Crystal & Case & Functional & Remark & Energy of segregation from the same kind of site in bulk RuAl to the most stable site (negative if bound) [eV] \\
\hline
RuAl (CsCl structure) Σ3 (111)[1-10] STGB containing Cl substituted for Ru & solute coverage 1.62 atoms/nm² & RPBE & not checked against measurements & -0.88 \\